Simulation summary

orthorhombic FeMoO4 (iron(II) molybdate) (space group Cmcm) by r2SCAN+U -> density 4.37 g/cm³, energy above competing phases 23 meV/atom; vs measured: FeMoO4 (β (MnMoO4 type, monoclinic), C2/m): density = 4.368 g/cm³ (X-ray density)
rhombohedral Zn3LiRbS4 (space group R3m) by HSEsol -> volume 20.3 Å³/atom